First-principles data

Q: What does r²SCAN+SOC give for Hf2AlSi2 (space group Immm, no. 71) ((010) plane strained biaxially by +0.8%)?
A: The calculated band gap is 0.00 eV.